DFT results

Compound; Symmetry; System; Method; Remark; Result
ZrMo₂N₃; C2/m; -; GGA-PBE; -; electronic DOS in a window of about ±0.4 eV centered on the Fermi energy 0.516 states/eV per atom
BiSbTe₃; -; nanosheet; r2SCAN meta-GGA; -; ionisation energy 5.39 eV
Zr₂VRu₃Si₃; Amm2; -; GGA-PBE; -; distance from vanadium to the furthest atom in its first coordination sphere 3.036 Å
In3GaH12; R-3m; -; r2SCAN meta-GGA; -; volume per atom 15.6 Å3/atom
In₂Ga₆TeSe₇; P3m1; +3.6% shear deformation between [11̄00] and [0001]; HSE06@PBE; -; computed direct band gap 0.996 eV
CaBi₂SnO₆; R3̄; (0001) biaxial strain, ε = -0.75%; GGA-PBE; -; strain perpendicular to the (0001) plane 0.331 %
In₂Ga₂AlAs₅; R3m; (0001) biaxial strain, ε = +2%; GGA-PBEsol; -; volume per atom 25.7 Å3/atom
PbSn₂C₃; P3m1; uniaxially strained by -1% along [0001]; SevenNet-0 (machine-learned potential); -; "E_strained − E_unstrained 1.036 meV atom⁻¹; stress along the uniaxial loading direction (positive for tension) -1.985 GPa"
CoAuSn8; C222; -; optB86b-vdW; -; formation enthalpy -0.12 eV/atom
La2GaAlO6; C2/m; +1% biaxial strain in the (001) plane, other dimensions held; DFT-LDA; doubtful; reciprocal of the direction-averaged inverse hole effective mass 1.512 m0
B2 ScAl; -; (111) biaxial strain, ε = +3%; GGA-PBE; -; volume per atom 20.6 Å3/atom
BaSnTi₂O₆; I4mm; -; GGA-PBE; -; formation enthalpy -2.71 eV/atom